First-principles data

Ag-doped Σ3 (112)[1-10] symmetric tilt grain boundary of fcc Cu, Cu substitutional site, 2.5 Å off the boundary plane, 1 solute/0.63 nm²; DFT (r2SCAN) (remark: this method missed its lab check); segregation energy relative to a substitutional site in bulk Cu (negative = favorable segregation) -0.09 eV